DFT results

formula; case; functional; remark; a_iso(¹¹⁹Sn) [MHz]; ¹¹⁹Sn dipolar hyperfine coupling T (A∥ = a_iso + 2T) [MHz]
cassiterite (SnO2); complex of a substitutional Sb impurity at the Sn site and a Sn vacancy defect, charge -2, spin 1/2, about C1 symmetry, nucleus: Sn with 6 O at 2.02 to 2.08 Å, 2.06 Å from the atom with the most spin; r²SCAN on HSE06 geometries; "not fully relaxed; the isotropic part lacks core polarization"; 263; 5.44
bixbyite In2O3; complex of a substitutional Sn impurity at the In site and a native O interstitial, charge 0, spin 1/2, on the In site with 6 O at a mean 2.19 Å, about C1 symmetry, nucleus: Sn with 7 O at 2.04 to 2.22 Å, part of the defect, 2.04 Å from the atom with the most spin; PBEsol on HSE06 geometries; "this charge is never the stable one; the isotropic part lacks core polarization"; 220; 4.63